| Compound | System | Functional | Remark | Result |
|---|---|---|---|---|
| hydroxylated α-Al2O3(0001) slab carrying 15.3 bridging OH groups per square nanometre | reaction O-Ta(NtBu)(NEt2)2* + H2O → O-Ta(NtBu)(NEt2)(OH)* + HNEt2 (co-reactant's ligand exchange; following O-H* + Ta(NtBu)(NEt2)3 → O-Ta(NtBu)(NEt2)2* + HNEt2; the grafted Ta is bonded to one O and two OH of the surface), lateral cell size 1.37 nm² | r²SCAN+rVV10 | this method missed its lab check on barriers; a higher saddle may lie on the way; a lower path may exist | reaction barrier with respect to the adsorbed initial state 1.36 eV; E(TS) − E(separated reactants) 0.57 eV; Ea,rev (from adsorbed products) 0.70 eV |
| (2×1)-reconstructed Si(100) surface with each dimer atom capped by a single H | etch step (*Si)2(*SiH)SiH + Br(g) → (*Si)2(*SiH)Si• + HBr(g) (Br• taking H), 1.18 nm² slab model | HSE06-D3(BJ)//r²SCAN+rVV10 with a ωB97M-V cluster correction | r2SCAN+rVV10 missed its lab check on barriers; a barrierless path may exist; a lower path may exist; semilocal DFT tends to lower or remove radicals' barriers; the saddle may be that of another motion | barrier height above the first point on the reaction path -0.01 eV |
| otherwise bare AlSb(110) | reaction CH3* + H* → CH4(g) (recombinative desorption) at two bonded surface atoms (Al-CH3 and Sb-H), lateral cell area of 1.61 nm² | ωB97M-V//r²SCAN+rVV10 | r2SCAN+rVV10 missed its lab check on barriers | energy barrier 1.53 eV; activation energy of the reverse reaction starting from the adsorbed products 1.75 eV |
| α-cristobalite SiO2(101) surface with 4.9 single silanol groups/nm² | reaction O-SiHCl2* + H2O2 → O-SiHCl(OOH)* + HCl (co-reactant's ligand exchange; following O-H* + SiHCl3 → O-SiHCl2* + HCl; the grafted Si is bonded to one O of the surface), lateral cell size 1.63 nm² | HSE06-D3(BJ)//r²SCAN+rVV10 with a CCSD(T) cluster correction | r2SCAN+rVV10 missed its lab check on barriers; a higher saddle may lie on the way | reaction barrier with respect to the adsorbed initial state 0.77 eV; E(TS) − E(separated reactants) 0.19 eV; Ea,rev (from adsorbed products) 0.66 eV |
| slab of Ge(110) whose top-layer atoms are each capped with one F | etch step (*Ge)(*GeF)2GeF + HCl(g) → (*Ge)(*GeF)GeClF + *GeHF (HCl breaking the Ge-Ge chain bond), 1.36 nm² slab model | r²SCAN+rVV10 | this method missed its lab check on barriers | activation energy Ea with respect to the adsorbed reactant state 1.75 eV; ΔE‡ measured from the separated reactants 1.39 eV; activation energy of the reverse reaction 1.07 eV; overall energy barrier (largest rise from any state to a later one) 1.75 eV |
| (0001) surface of β-Si3N4 covered with NH2 (6.0 nm⁻²) and NH (6.0 nm⁻²) | reaction N-H* + GeMe4 → N-GeMe3* + CH4 (first ligand exchange), lateral cell size 1.50 nm² | HSE06-D3(BJ)//r²SCAN+rVV10 with a CCSD(T) cluster correction | r2SCAN+rVV10 missed its lab check on barriers | reaction barrier with respect to the adsorbed initial state 2.63 eV; E(TS) − E(separated reactants) 2.15 eV; Ea,rev (from adsorbed products) 3.03 eV; effective barrier with desorption included (largest climb from any state to a later one along the reaction path) 2.63 eV |
| hydroxylated m-HfO2(-111) (2.3 terminal OH nm⁻², 2.3 bridging OH nm⁻²) | reaction O-H* + TiI4 → O-TiI3* + HI (first ligand exchange), lateral cell size 1.31 nm² | HSE06-D3(BJ)//r²SCAN+rVV10 | r2SCAN+rVV10 missed its lab check on barriers; a lower path may exist | E_act, referenced to an intermediate 1.08 eV; E(TS) − E(separated reactants) -2.00 eV; reverse barrier from an intermediate 1.44 eV; effective barrier with desorption included (largest climb from any state to a later one along the reaction path) 1.36 eV |
| amorphous SrTiO3 network | reaction Ti-O + NH3 → Ti-NH2 + H-O of one molecule with one Ti-O bond, attack on Ti in one TiO4 unit, breaking a representative 1.78 Å bond to O with 1 Ti and 3 Sr neighbors at 99°, 108° and 133° to that bond | PBE0-D3(BJ) on r²SCAN+rVV10 geometries | barely checked against measurements; a learned potential made the glass; other bonds change too; probably about 0.2 eV too low, to judge by coupled cluster on molecules; the search is unsure in glasses with a metal; includes the molecule's move from another atom, where it may react more easily; the attacked bond doesn't fully break | activation energy relative to the molecule's lowest-energy state next to the bond 1.58 eV |
| fluorinated β-Ga2O3(010), with 11.6 F per nm² | ligand transfer F* + PCl3 → Cl* + PFCl2, which hands Cl to a top Ga atom (originally bonded to 3 F and 2 O), 1.37 nm² cell | rev-vdW-DF2//r²SCAN+rVV10 | r2SCAN+rVV10 missed its lab check on barriers; the surface is metastable, as it has a lower form | energy barrier from the adsorbed state 0.52 eV; energy of the TS referenced to the separated reactants -0.16 eV; Ea,rev (from the adsorbed products) 0.76 eV |
| Si0.5Ge0.5(100)-(2×1):H (one H per dimer atom) | etch step (*Ge)(*Si)(*SiH)GeH + HF(g) → (*Si)(*SiH)GeHF + *GeH (HF breaking the Ge-Ge back bond), reacting Ge with initial Ge–H 1.54 Å, Ge–Si 2.40 and 2.46 Å and Ge–Ge 2.44 Å, 2.44 Å bond cleaved, 1.22 nm² supercell | HSE06-D3(BJ)//r²SCAN+rVV10 | r2SCAN+rVV10 missed its lab check on barriers; one random arrangement of the alloy | activation energy Ea with respect to the adsorbed reactant state 1.90 eV; ΔE‡ measured from the separated reactants 1.71 eV; activation energy of the reverse reaction 1.09 eV |
| clean GaSb(110) surface | etch step CH3F(g) → CH3 (on 1 Sb) + F (on 1 Ga) (CH3F breaking its C-F bond), 1.58 nm² slab model | r²SCAN+rVV10 | not checked against measurements | activation energy Ea with respect to the adsorbed reactant state 0.58 eV; ΔE‡ measured from the separated reactants 0.18 eV; activation energy of the reverse reaction 1.57 eV; overall energy barrier (largest rise from any state to a later one) 0.58 eV |
| amorphous MgSiO3 network | reaction Mg-O + H2 → Mg-H + H-O of one molecule with one Mg-O bond, bond with the minimum transition-state energy among those sampled | rev-vdW-DF2 on r²SCAN+rVV10 geometries | barely checked against measurements; a learned potential made the glass; probably about 0.2 eV too low, to judge by coupled cluster on molecules; the search is unsure in glasses with a metal; a higher saddle may lie on the way | activation energy relative to the molecule's lowest-energy state next to the bond 0.83 eV |
| bare m-WO3(001) surface | etch step ClF3(g) → ClF (on 1 O) + 2 F (each on 1 W) (ClF3 breaking its Cl-F bond), A = 1.08 nm² per surface cell | r²SCAN+rVV10 | not checked against measurements; the saddle covers only part of the step; the saddle may be that of another motion | energy barrier from the adsorbed state 0.67 eV; energy of the TS referenced to the separated reactants -0.45 eV; Ea,rev 1.48 eV |
| amorphous SnO2 network | reaction Sn-O + NH3 → Sn-NH2 + H-O of one molecule with one Sn-O bond, attack on Sn bonded to 5 O, cleaving one typical 2.07 Å bond to O that links 3 Sn, at 113° and 128° to that bond | r²SCAN+rVV10 | barely checked against measurements; a learned potential made the glass; other bonds change too; probably about 0.2 eV too low, to judge by coupled cluster on molecules; the search is unsure in glasses with a metal; includes the molecule's move from another atom, where it may react more easily; the attacked bond doesn't fully break | activation energy relative to the molecule's lowest-energy state next to the bond 1.30 eV |
| diamond(100)-(2×1), with one H on each dimer atom | etch step H2O2(g) → H2O (near the surface, with no covalent bond to it) + O (on a further C and a further H), with the surface's C-H parted (the first reaction of H2O2 near the C-C back bond of (*C)2(*CH)CH), 1.01 nm² cell | r²SCAN+rVV10 | this method missed its lab check on barriers; another bond may react more easily; its electronic state is in doubt | energy barrier from the adsorbed state 1.44 eV; energy of the TS referenced to the separated reactants 1.21 eV; Ea,rev 4.37 eV; overall barrier (largest rise from any state to a later one) 1.44 eV |
| clean InN(10-10) | reaction AlCl3(g) → AlCl2* + Cl* (dissociative adsorption; AlCl2 goes to the N atom and Cl to the In atom) at two bonded surface atoms (bare In and bare N), 1.61 nm² cell | rev-vdW-DF2//r²SCAN+rVV10 | r2SCAN+rVV10 missed its lab check on barriers; the saddle may be that of another motion | energy barrier measured from the adsorbed state 0.49 eV; apparent barrier referenced to separated reactants -2.87 eV; reverse reaction barrier 0.83 eV |
| SiN:H (Si-rich, amorphous, H content 13 at.%, model Si52N56H16) | reaction Si-H + HBr → Si-Br + H2 of one molecule with one Si-H bond, typical bond, 1.48 Å, Si bonded to 1 H, 2 N, 1 Si, leaving H bonded to 1 Si | r²SCAN+rVV10 | barely checked against measurements; the glass is a bond-switching model; other bonds change too; probably about 0.2 eV too low, to judge by coupled cluster on molecules; the highest of 3 saddles; the molecule is no longer intact at the start; a higher saddle may lie on the way | activation energy relative to the molecule's lowest-energy state next to the bond 1.94 eV |